Compound & Space group & Case & Theory & Remark & Result \\
\hline
Na3PS2Se2 & Cc & P1 order & MACE-MPA-0 (machine-learned potential) & doubtful: the cells may differ in a second way, such as a distortion that only some of them made, so their differences needn't come from the stated change & energy relative to the Fmm2 order -2.998 meV/atom \\
monoclinic CdSnSi2O7 & C2, monoclinic & +1.5% (001) biaxial strain, out-of-plane dimension fixed & DFT-PBE & - & hole mass (harmonic mean over directions) 2.071 m_e; energy relative to the unstrained cell 4.994 meV/atom; mean in-plane stress, positive in tension 4.569 GPa \\